{"compound": "CaNi2Cu", "space_group": "R3m", "method": "DFT (r2SCAN)", "cell volume per atom [A^3/atom]": 16.9}
{"compound": "Mg3PtAu2Ga3", "space_group": "P-62m", "method": "DFT (r2SCAN)", "size of the Ga NMR quadrupolar coupling CQ [MHz]": 14.3, "Ga NQR frequency ν_NQR (highest line) [MHz]": 7.59}
{"compound": "Cs2LaPuO6", "space_group": "Fm-3m", "method": "r2SCAN+U", "plutonium 6d occupation number per atom": 1.7, "occupied Pu 6d band center relative to the valence band maximum [eV]": -2.92, "plutonium 5f occupation number per atom": 4.7, "occupied Pu 5f band center relative to the valence band maximum [eV]": -1.74, "oxygen 2p occupation number per atom": 4.7, "occupied O 2p band center relative to the valence band maximum [eV]": -1.58}
{"compound": "Rb2Hg7", "space_group": "P-3m1", "method": "DFT (r2SCAN)", "reflectance at 450 nm [%]": 46, "reflectance at 550 nm [%]": 36, "reflectance at 633 nm [%]": 27, "reflectance at 650 nm [%]": 26}